free-standing (11-20)-cut membrane of corundum-structured Ga2O3 (R-3c) comprising 5 cationic layers, indices based on a 5.0 × 5.0 × 13.4 Å unit cell, bare surfaces by one-shot HSE06 on r²SCAN+rVV10 orbitals and geometries (remark: not checked against measurements) → surface energy (mean of both faces) 1.42 J/m2, energy relative to the bulk β (C2/m) phase 414.8 meV per cation, energy of the crystal that it was cut from relative to the bulk β (C2/m) phase 72.4 meV per cation